First-principles data

r2SCAN+rVV10 predicts that the band of the Si-N stretch of N bonded to two C, Hf and Si (one mode per cell) at the reacting site after the step HfCp(NMe2)3 → Hf(C5H5)(NMe2)2* + NMe2* on clean Si(100)-p(2×2) with buckled dimers (slab model with a cell area of 1.2 nm²) (remark: not checked against measurements; the product may have lower forms) has an IR intensity per cell with the field normal to the surface of 3.6 km/mol.
HSE06+D3(BJ)//r2SCAN+rVV10 gives a 6-atom iron cluster supported on monolayer PtSe2 in the 1T phase (unreacted with the surface) (remark: the same calculation in r2SCAN+rVV10 missed its lab check; a larger cell may hold a lower, longer shape; rests on an intact structure that is metastable against reacting with the surface; the flat form may be barely stable, or a saddle; the flat form isn't level) an energy of the non-flat (heaped or upright) geometry referenced to the flat-lying geometry of 0.62 eV.